DFT results

Crystal, Space group, Method, Remark, Energy relative to the Immm structure [meV/atom]
LiC, No. 194, WC, doubtful: it includes the strain energy of another functional's geometry, 2069
C49 titanium digermanide, -, r2SCAN, -, -181.5
NiIn3, No. 194, PET-OMat-S (machine-learned potential), doubtful: it relaxed to a cell whose proportions differ from the given one's by over 8%, 130.1
Ce2ZrO6, No. 139, LDA (VWN), doubtful: it includes the strain energy of another functional's geometry, 6.18